First-principles data

* hydroxylated wz-ZnO(0001) (5.6 μ-OH nm⁻²), surface Zn atom (bonded to 3 O, and to N of the adsorbate; 1.2 Å below the adsorbate-free surface's top heavy atom; one of 2 alike) beside the adsorbed product of the step O-H* + Sn(tBu)(NMe2)3 → O-Sn(tBu)(NMe2)2* + HNMe2, surface coverage 0.92 nm⁻²: r2SCAN on r2SCAN+rVV10 geometries (remark: the slab has an unscreened polarization field; the product may have lower forms) Bader charge of Zn (ground state) 1.24 e, Bader charge of Zn (with the core hole, counting its charge) 1.81 e, range of the initial-state Zn 2p3/2 shifts over the like atoms (highest less lowest) 0.13 eV
* clean Ru(0001), band of the symmetric Ru-F stretch of F bonded to three Ru (one mode per cell) at the reacting site before the step F* + SiF3* → SiF4 (earlier: SiF4 dissociates at its bond to F), slab model with a cell area of 1.0 nm²: r2SCAN+rVV10 (remark: not checked against measurements) infrared intensity (per cell, field normal to the surface) 3.5 km/mol
* first transition state in the aqueous oxidation of the Si-H bond of Si(OH)-H on an edge of a ten-atom cage cut from silicon and capped with H, as on a (100) face (a cluster model of silicon) by H2O2 with NH3, 3 further explicit waters, etchant at 1 mol/L, its parts already together, multistep oxidation; at this point: Si-O forms and H transfer: B3LYP-D4/C-PCM Si-H distance (bond to the leaving group) 1.470 Å, magnitude of the imaginary frequency 798 cm-1, Si-O distance (forming bond) 2.448 Å, angle between the forming bond and the bond to the leaving group 73 degrees
* dissociation of adsorbed IrCl into adsorbed Ir and Cl on Ir(111) with 3.9 preadsorbed N atoms per nm², periodic surface cell of 1.03 square nanometres: rev-vdW-DF2 (remark: this method puts whole depositions too far uphill) reaction energy (each species adsorbed separately) 1.01 eV
* the reaction O3* → O2* + O* on Ni(111): harmonic transition-state theory on optB88-vdW//rev-vdW-DF2 (remark: the same calculation in rev-vdW-DF2 missed its lab check on barriers; a stray imaginary mode, so a lower structure may lie near; it probably has a faster way to split; no saddle, as the path falls straight to the products; further bonds break past the saddle) log10 of the forward rate constant in s⁻¹ (200 °C) 12.2, log10 of the forward rate constant in s⁻¹ (300 °C) 12.2, log10 of the forward rate constant in s⁻¹ (400 °C) 12.2
* amorphous Si2N2O, reaction Si-O + H2S → Si-SH + H-O of one molecule with one Si-O bond, at one 1.61 Å bond picked as typical, with the attacked Si bonded to 1 O and 3 N, and the leaving O to 2 Si at an angle of 163° to the bond: PBE0-D3(BJ) on r2SCAN+rVV10 geometries (remark: a learned potential made the glass; the highest of 2 saddles; a higher saddle may lie on the way) calculated gap of the cell at Γ (at the transition state) 5.24 eV
* 4H-silicon carbide (P63mc), Ga_C center, 4H phase, C h-site, charge q = 0, 1 unpaired spin, isotropic average: r2SCAN + T-matrix and Boltzmann transport (remark: this method missed its lab check; leaves out scattering by the defect's spin or reorientation; rough, as its electronic state depends on the k-points) threshold defect concentration (lowering the lattice thermal conductivity at 300 K by 10%) 1.1e+18 cm⁻³, threshold defect concentration (lowering the lattice thermal conductivity at 300 K by 50%) 2.6e+19 cm⁻³
* niobium disilicide (P6222), free-standing 0.78 nm thick (10-11) film, 20 atomic planes thick, silicon outermost on each side, initially 0.67 Å from the silicon plane beneath, conduction along [11-2-3] at 300 K: PBEsol + non-self-consistent spin-orbit coupling on rescaled r2SCAN geometries (remark: not checked against measurements; partly reconstructed from the ideal cut) ballistic conductance per width 1.84 G₀/nm, ballistic conductance per cross-sectional area 0.183 ×10¹⁵ S/m², ratio to the bulk's ballistic conductance per area 0.485, ratio to the bulk's conductivity (at the same constant relaxation time) 0.212
* w-aluminum nitride, Mg_Al-S_N complex, charge +1, spin 1/2, about Cs symmetry, nucleus: S with 3 Al at 2.19 to 2.22 Å and 1 Mg at 2.35 Å, part of the defect, 3.16 Å from the atom with the most spin: DFT-HSE06 (remark: the isotropic part lacks core polarization) principal ³³S hyperfine value (smallest in size) 3.24 MHz, principal ³³S hyperfine value (middle in size) 3.36 MHz, principal ³³S hyperfine value (largest in size) 22.0 MHz
* F-43m InAs host with hafnium incorporated at 3.12% of the indium lattice positions (5.6×10²⁰ cm⁻³), neutral dopants in a periodic supercell, lattice constants fixed at the undoped r2SCAN+rVV10 values, without SOC: DFT-r2SCAN (remark: not checked against measurements; one dopant per cell can't show mixed charge states; dopant states pin the Fermi level, so the carrier count is an estimate) number of free electrons per dopant 0.61
* gaseous Ru(NH2NH)Cl3: r2SCAN-D4//ωB97X-D3(BJ) energy of the singlet relative to the triplet 26.0 kJ/mol, energy of the quintet relative to the triplet 46.4 kJ/mol
* amorphous gallium zinc oxide with an atomic Ga:Zn ratio of 2:1, Ga atom (bonded to 4 O; 3.05 Å from the defect) at interstitial H (charge +1; as a hydroxyl; nearest metals Ga at 2.3 Å, Zn at 2.6 Å, Zn at 2.6 Å, Ga at 3.1 Å and Zn at 3.1 Å): HSE06 on r2SCAN geometries (remark: such values missed their lab check; a learned potential made the glass) quadrupole coupling C_Q of ⁷¹Ga 12.2 MHz
* alpha-aluminum oxide, La_Al-Cu_i complex, charge +1, atom: O with 3 Al at 1.81 to 1.86 Å and 1 La at 2.54 Å, 2.5 Å from the defect: PBEsol ΔSCF on r2SCAN geometries (remark: such values missed their lab check) core-level O 1s binding-energy shift (relative to the perfect crystal) 0.11 eV
* Si(110) surface whose outermost atoms are each bonded to one terminal H, ordered monolayer of the alkene C14H28 (Si-H* + R-CH=CH2 → Si-CH2CH2R*, R = dodecyl), 2-molecule cell, 3.19 molecules/nm²: rev-vdW-DF2 (remark: this kind of calculation missed its lab check; such changes were mostly too negative) change in work function on coating (the step in the vacuum level, with no band bending) -0.53 eV
* solid Cr(C6H9)(C5H5)(CO)2 (C6H9 has SMILES C1=CCCC[CH-]1), molecular crystal, space group P21/c, Z = 4 in the primitive cell: rev-vdW-DF2 (remark: this method missed its lab check on differences between like compounds; melting and decomposition are ignored; this method overstates metal-organics' vapor pressures, on average over tenfold; this functional's sublimation energies depend on the pseudopotentials) log10 of the vapor pressure in Pa (25 °C) -1.7, log10 of the vapor pressure in Pa (50 °C) -0.3, log10 of the vapor pressure in Pa (100 °C) 1.8, log10 of the vapor pressure in Pa (150 °C) 3.5, sublimation temperature at a vapor pressure of 1 Torr 381 K
* beta-silicon nitride (P63/m), B_Si-V_N complex, N site in a shell of 3 Si, mean radius 1.73 Å, charge states 0 and -1 with net moments of 0 μB and 1 μB respectively: HISS (remark: one charge is never the lowest (negative U); from an extrapolated curve; such barriers missed their lab check, and real ones can be far lower) classical capture barrier from the configuration-coordinate curves (electron capture at charge 0) 0.03 eV
* Si dangling-bond defect of the Si_2O≡Si type near the interface of HfO2 on Si(001), 0.6 Å into the Si from interface 2, the lower (001) face of Si against HfO2, total charge 0, reaction: among the atoms of Si• + HF, a step that breaks Hf-F and O-Hf and forms Si-F: RPBE (remark: one path at one site in one model; a more direct path may be much lower; not checked against measurements) energy of the transition state relative to the neutral dangling bond alone and HF in the gas 0.45 eV
* non-crystalline In–Ga–Zn oxide with [In]:[Ga]:[Zn] = 4:1:1, O atom (bonded to 2 In and 1 Ga; 3.68 Å from the defect) at interstitial H (charge -1; as a hydroxyl; nearest metals Zn at 2.4 Å, In at 2.6 Å, In at 2.7 Å, In at 3.0 Å and In at 3.3 Å): HSE06 on r2SCAN geometries (remark: such values missed their lab check; a learned potential made the glass; metals trap two of the electrons, and in HSE06 such forms are almost never as stable as charge +1; includes a lasting rearrangement of the glass) quadrupole coupling C_Q of ¹⁷O 4.62 MHz
* Cu/Zn(0001) (single adatom, B step, triangular microfacet): transition-state theory on RPBE with r2SCAN+rVV10's prefactor (remark: the same calculation in r2SCAN+rVV10 missed its lab check on barriers) rate per path of hopping along the step's foot (25 °C) 3.9e+06 s⁻¹, rate per path of hopping along the step's foot (100 °C) 5.9e+07 s⁻¹, rate per path of hopping along the step's foot (250 °C) 1.3e+09 s⁻¹, rate per path of hopping along the step's foot (400 °C) 7.4e+09 s⁻¹
* hydroxylated m-ZrO2(-111) at a bridging OH coverage of 4.5 nm⁻², surface O atom (bonded to H and Zr, and to Ga of the adsorbate; 0.9 Å above the adsorbate-free surface's top heavy atom) beside intact adsorbed GaEt3, surface coverage 0.75 nm⁻²: r2SCAN ΔSCF on r2SCAN+rVV10 geometries (remark: its lab check passed, but had no case like this; a bond of the surface opens) core-level O 1s binding energy (from the vacuum level of the adsorbate-free surface, calibrated to one measured line) 535.99 eV, core-level O 1s binding-energy shift (relative to the substrate's own line) 1.33 eV, initial-state part of the O 1s shift (relative to the substrate's own line) 0.26 eV, final-state (screening) part of the O 1s shift (relative to the substrate's own line) 1.07 eV
* N out-diffusion at Si-terminated ZrSi2(021), axes c < a < b, the most weakly bound atom of an adsorbed layer of 9.8 N atoms/nm² (6 per cell), with the others left on the surface, from its most stable site up to 2.58 Å deep to that on the surface: RPBE on rescaled rev-vdW-DF2 geometries (remark: not checked against measurements; the layer reconstructs the surface, and other reconstructions may be lower; metastable, as a structure with one of the layer's atoms under the surface lies lower; not the effective barrier, as the route passes a lower minimum that would trap the atom) energy of the saddle point relative to the starting site (without zero-point energy) 0.28 eV
* a 4-atom Mg cluster on α-cristobalite SiO2(101) with 2.4 OSiMe3 and 2.4 OH per nm², lowest form found, unreacted with the surface: HSE06+D3(BJ)//r2SCAN+rVV10 (remark: the same calculation in r2SCAN+rVV10 missed its lab check; an atom lies within the surface; includes the cost of raising sunken adatoms to the surface) binding energy per atom against isolated adatoms (positive if bound) 0.04 eV
* reaction Ni(tmeda)(C2H5)Cl* → Ni(tmeda)Cl* + C2H5* on Al-terminated NiAl(100), tmeda: tetramethylethylenediamine: rev-vdW-DF2 (remark: this method missed its lab check; a bond is so stretched that an adsorbate may be little more than its pieces; a pose with a barely broken bond is lower; no saddle, as the path falls straight to the products) energy of the proposed path's top above the adsorbed reactant 0.01 eV
* aqueous In(NH2)2(NH3)-NHIn(NH2)2(NH3), before any attack on the bond shown by the dash: B3LYP-D4/C-PCM In-N distance (bond to the leaving group) 2.239 Å
* W replacing Al at the coincidence heterointerface of Al3Sc(111) and the N-terminated (0001) face of WC-prototype TaN, Γ = 1/0.87 atoms/nm², 1:4 interface supercell, twisted by 0°, TaN lattice strained -1.6% and -1.6%: RPBE (remark: not checked against measurements; an idealized interface, with no sites tried inside the TaN; a lower, rearranged form isn't counted) segregation energy from a substitutional site in bulk Al3Sc (negative if bound) (most stable site) -0.21 eV
* hydrogen adatom on NH-precovered molybdenum (321) (14.4 × 10¹⁴ NH per cm²), periodic surface cell of 1.11 square nanometres: r2SCAN+rVV10//rev-vdW-DF2 (remark: the same calculation in rev-vdW-DF2 missed its lab check on clean surfaces; the search may have missed a lower arrangement of the layer) formation energy (against H2(g)) -0.88 eV, change in adsorption energy from the clean surface (positive if weaker) 0.02 eV
* amorphous In-Zn oxide (In:Zn = 2:1), Zn atom (bonded to 4 O; to 5 O without the defect; 3.70 Å from the defect) at an O vacancy holding two H (charge +2; as one H on metal and a hydroxyl; the missing O was bonded to 4 In; nearest metals In at 2.1 Å, In at 2.3 Å, In at 2.3 Å, In at 2.7 Å and Zn at 3.7 Å): LAK on r2SCAN geometries (remark: such values missed their lab check; a learned potential made the glass) quadrupole coupling C_Q of ⁶⁷Zn 34.0 MHz
* Si dangling bond (backed by two C and one N) with added OH near the interface of nitrided SiO2 on 4H-SiC(11-20), site 0.7 Å into 4H-SiC from slab interface 2: DFT-HSE06 (remark: one site in one model; the site was built around H, so may be tight; a lower structure may be missing; its depth differs with its charge; not checked against measurements) binding energy (positive if bound) relative to a free OH radical (charge 0 before and after) 5.37 eV, binding energy (positive if bound) relative to a free OH radical (Fermi level at the VBM of 4H-SiC) 3.96 eV, binding energy (positive if bound) relative to a free OH radical (Fermi level at mid-gap of 4H-SiC) 5.37 eV, binding energy (positive if bound) relative to a free OH radical (Fermi level at the CBM of 4H-SiC) 5.00 eV
* beta-gallium(III) oxide (C2/m), Ge_Ga-O_i complex, charge +1, at a 6-fold site of Ga and a 3-fold site of O, C1 symmetry, atom: the defect's O, with 1 O and 1 Ge as neighbours: DFT-r2SCAN single-atom (Einstein) wavenumber (stiffest axis, with all other atoms held) 810 cm-1, single-atom (Einstein) wavenumber (middle axis, with all other atoms held) 529 cm-1, single-atom (Einstein) wavenumber (softest axis, with all other atoms held) 225 cm-1
* reaction of SiHF3 with H2 to form SiH2F2 and HF in the gas phase: PW6B95-D3(BJ)//ωB97X-D3(BJ) (remark: the same calculation in ωB97M-V missed its lab check on activation energies) activation enthalpy at 298 K (from separated reactants, singlet path) 253.1 kJ/mol
* a single Pt adatom on monolayer WS2 under 3% of biaxial tension: transition-state theory on PBEsol with r2SCAN+rVV10's prefactor (remark: the same calculation in r2SCAN+rVV10 missed its lab check on barriers) rate per path of hopping in the easiest direction (25 °C) 0.0097 s⁻¹, rate per path of hopping in the easiest direction (100 °C) 8.8 s⁻¹, rate per path of hopping in the easiest direction (250 °C) 21000 s⁻¹, rate per path of hopping in the easiest direction (400 °C) 1.6e+06 s⁻¹
* perovskite BaZrO3 with 1 V_Zr + 2 V_O per 8 f.u., most stable configuration found, stress-free, Pm symmetry, pseudocubic setting (a ≤ b ≤ c): DFT (LDA) (remark: not checked against measurements; includes local shifts around the defects) mean polar displacement of Zr along a 0.040 Å, mean polar displacement of Zr along b 0.060 Å, mean polar displacement of Zr along c 0.000 Å